With HSE06@PBE, we obtain for In$_4$Te$_2$SeS (P3m1) (+1.5% biaxial strain in the (0001) plane) a calculated band gap of 0.27 eV.

With DFT-LDA, we obtain for a free-standing 2D crystal of GeSe (germanium monoselenide) (+4.8% uniaxial strain along a shortest lattice vector) a lowest optical phonon at the zone centre (negative if imaginary) of -61.43 cm⁻¹.